compound & symmetry & system & measured & theory & remark & result \\
\hline
orthorhombic SnSi3O8 & Fmm2 & - & - & DFT (PBEsol) & - & lowest optical-branch frequency at the BZ center (negative for an imaginary mode) -127.3 cm⁻¹; average high-frequency dielectric constant 2.140; directionally averaged long-wavelength refractive index 1.463 \\
ZrSSe & - & freestanding sheet & - & MACE-MPA-0 (machine-learned potential) & without LO-TO splitting & highest phonon wavenumber at q = 0 (without LO–TO splitting) 292 cm⁻¹ \\
hexagonal diamond silicon & - & - & Si (Fd-3m): longitudinal speed of sound 9.04 km/s, transverse speed of sound 5.35 km/s (298 K, isotropic average from elastic moduli); Si (phase not stated): Debye temperature 658 K (1 to 100 K, calorimetric) & DFT (PBEsol) & - & longitudinal sound velocity v_l (polycrystalline) 8.659 km s⁻¹; v_t (polycrystal) 5.097 km s⁻¹; θ_D from the mean sound velocity 619.0 K \\
Y3Fe8Ga3Sn & P63mc & - & - & DFT (PBE) & - & V/N 16.2 Å³/atom \\
trigonal AgCuIn & P3m1 & - & - & SevenNet-l3i5 (machine-learned potential) & - & E_f 0.07 eV per atom \\
orthorhombic CoGe2 (cobalt digermanide) & Cmce & biaxially strained by -0.5% in the (001) plane & - & DFT (PBEsol) & - & maximum distance from Co to its first-shell neighbors 2.500 Å; relative change in the (001) interplanar spacing 0.370 % \\
Nb2Mo2S7Se & P3m1 & - & - & PBE+D3(BJ) & - & ρ 5.183 g/cc; average nearest-neighbor distance ⟨d_NN⟩ 2.442 Å; a-axis lattice constant 3.240 Å; c-axis length 24.00 Å; mean distance d_avg of the 6 nearest atoms from the Nb site 2.452 Å \\
hexagonal LiCaGa & P-6m2 & -2.4% equibiaxial strain in (0001), other strain components zero & - & r2SCAN+D4 & - & density of states within about 0.2 eV of the Fermi energy 0.812 states/eV per atom \\
tetragonal WMoO6 & I4/mmm & biaxially strained by -0.75% in the (100) plane & - & DFT (PBEsol) & - & E_strain 2.218 meV/atom; mean biaxial stress (tension positive) -3.018 GPa \\
monoclinic InGa5N6 & Cm & biaxially strained by -1% in the (001) plane & - & DFT (PBE) & - & maximum distance from N to its first-shell neighbors 2.149 Å; relative change in the (001) interplanar spacing 0.758 % \\
monoclinic Ga3AlO6 & Cm & biaxially strained by -1.5% in the (010) plane & - & DFT (PBEsol) & - & V/N 10.1 Å³/atom \\
trigonal GeSiO4 & P321 & biaxially strained by -1.6% in the (0001) plane & - & r2SCAN meta-GGA & - & conduction-band effective mass 0.56 m_e \\
monoclinic LuNbO4 (lutetium niobate) & P2/c & +1.5% equibiaxial strain in (001), other strain components zero & - & MACE-MPA-0+D3(BJ) (machine-learned potential) & - & E_strain 5.801 meV/atom; mean biaxial stress (tension positive) 4.957 GPa \\
tetragonal ZnCdAl & P4mm & - & - & DFT (PBE) & - & density of states within about 0.2 eV of the Fermi energy 0.296 states/eV per atom \\
hexagonal Mg4AsI5 & P-62m & - & - & DFT (PBEsol) & - & hole effective mass m_h* harmonically averaged over directions 0.870 m_e \\
HfMo3N4 & C2/m & - & - & DFT (PBE) & - & V/N 10.5 Å³/atom \\
tetragonal InGaAl2P4 & P-42m & - & - & DFT (PBEsol) & - & E_f -0.43 eV per atom \\
B20 cobalt monosilicide & - & - & - & DFT (PBEsol) & - & V/N 10.5 Å³/atom \\
orthorhombic SnGePb6 & Amm2 & - & - & MACE-MPA-0 (machine-learned potential) & doubtful: it relaxed to a cell whose proportions differ from the given one's by over 8% & V/N 32.2 Å³/atom \\
In2Al2S5O & C2 & +1% uniaxial strain along [100] & - & DFT (PBE) & - & conduction-band effective mass 0.14 m_e \\
tetragonal Pb3STe2 & I4/mmm & biaxially strained by -1.6% in the (001) plane & - & PET-OMat-S (machine-learned potential) & - & V/N 31.9 Å³/atom \\
monoclinic Si2GeN4 & P2_1/m & uniaxially strained by +2% along [010] & - & HSE06@PBE & - & theoretical smallest valence-to-conduction band gap at the same k-point 5.275 eV \\
tetragonal NbNi2Ga & P4/mmm & - & - & rSCAN & - & density of states within about 0.2 eV of the Fermi energy 0.648 states/eV per atom; average v_F 4.657 10⁵ m/s \\
cubic VNiSi & F-43m & - & - & PET-OMat-S (machine-learned potential) & - & longitudinal sound velocity v_l (polycrystalline) 6.748 km s⁻¹; v_t (polycrystal) 3.600 km s⁻¹; θ_D from the mean sound velocity 501.2 K \\
rhombohedral Mg6SnO7 & R-3m & - & - & MACE-MPA-0 (machine-learned potential) & - & lowest optical-branch frequency at the BZ center (negative for an imaginary mode) -69.46 cm⁻¹ \\
tetragonal CaSc2Sn2 & P4mm & - & - & HSE06 hybrid DFT & doubtful: the step to a band edge, which was taken from another method's bands, may not hold here & theoretical smallest valence-to-conduction band gap at the same k-point 0.697 eV \\
hexagonal Mg3Ag & P6_3/mmc & - & - & DFT (PBE) & - & E_f -0.13 eV per atom \\
trigonal HfSnSSe3 & P3m1 & biaxially strained by -2% in the (0001) plane & - & MACE-MPA-0+D3(BJ) (machine-learned potential) & - & V/N 23.6 Å³/atom \\
rhombohedral Cd2AsBr & R3m & - & - & DFT-LDA & - & a-axis lattice constant 4.394 Å; c-axis length 20.92 Å; ρ 5.407 g/cc; average nearest-neighbor distance ⟨d_NN⟩ 2.598 Å \\
orthorhombic VCuNi & Imm2 & - & - & RPBE & doubtful: it includes the strain energy of another functional's geometry & E_f -0.07 eV per atom \\
trigonal GaB5N5Sb & P3m1 & - & - & rev-vdW-DF2 & - & density of states within about 0.4 eV of the Fermi energy 0.267 states/eV per atom \\
tetragonal YTaO4 (yttrium tantalate) & I-4m2 & - & - & vdW-DF2 & - & hole effective mass m_h* harmonically averaged over directions 2.901 m_e \\